Ge-I, substitutional platinum, -2 charge state, lattice parameters fixed at experimental values
functional: r²SCAN
remark: such values missed their lab check; one k-point can split like atoms by about 0.3 eV
Ge 2p binding energy shift from the defect-free crystal in the initial-state approximation, for one atom 4.0 Å from the defect centre (lower value of 2 site types at this distance): -0.58 eV
initial-state Ge 2p core-level binding energy shift relative to the pristine crystal, averaged over 2 atoms at 4.0 Å from the defect center (higher value of 2 inequivalent site types at that distance): -0.52 eV
initial-state Ge 2p core-level binding-energy shift relative to the perfect crystal, averaged over 3 atoms 4.1 Å from the defect center: -0.60 eV